DFT results

Q: What does LAK ΔSCF on r2SCAN geometries give for a Ga atom (neighbours O at 1.92, 1.95, 1.98, 2.00 and 2.03 Å; H at 1.83 Å; nearest metal Zn at 2.85 Å; 1.83 Å from the defect) at interstitial H (charge -1; as H on metal; nearest metals Ga at 1.8 Å, In at 1.9 Å, Ga at 2.7 Å, Zn at 3.0 Å and In at 3.1 Å) in amorphous InGaZnO4 (remark: not checked against measurements; a learned potential made the glass; usually not the lowest form at this charge; without the cell's charged background, about 0.2 eV higher per unit of positive charge)?
A: The ΔE_B(Ga 2p) with respect to the pristine-film Ga average is -0.42 eV.

Task: estimate the HSE06 ΔSCF on r2SCAN geometries result for a native oxygen interstitial neighboring germanium on the gallium site in β-gallia (charge -1, on the Ga site with 4 O at 1.84 to 1.87 Å, atom: Ga with 5 O at 1.87 to 1.95 Å, 1.9 Å from the defect) (remark: such values missed their lab check, which had only other elements).
Answer: Ga 2p XPS chemical shift vs. the equivalent site in the defect-free crystal -0.77 eV and Ga 2p core-level binding energy shift relative to the average over Ga sites in the perfect crystal -0.73 eV